DFT results

Calculations on the zinc indium gallium oxide Zn4InGaO7 (P63/mmc, hexagonal) (-1.2% (11-20) biaxial strain) with r2SCAN+D3(BJ) yield a calculated minimum vertical band gap of 1.551 eV.